DFT results

## Na$_2$AgSb in Cmcm
phonons at Γ and the response to a field (r2SCAN+rVV10) results
static relative permittivity supplied to AMSET: 15.8
effective polar-mode energy E$_{po}$: 19 meV

## MoAgZn$_8$ in P$\bar{3}$m1
DFT-r2SCAN results
average volume per atom: 14.5 A^3/atom

## Ca$_3$In$_2$N$_3$ in I4/mmm
r2SCAN+rVV10 results
average volume per atom: 17.4 A^3/atom

## ThBeSi in P$\bar{6}$m2
r2SCAN+rVV10 results
enthalpy of formation: -0.68 eV atom⁻¹